DFT results

DFT (r2SCAN) run on AuGaTe (space group P-3m1), (11-21) surface (remark: perhaps lowered by a distortion) finished: surface energy = 0.14 J m⁻²
DFT (r2SCAN) run on (3 1 -1) Ge11 Hg1 Ta18 surface (space group C2) finished: surface energy = 1.77 J m⁻²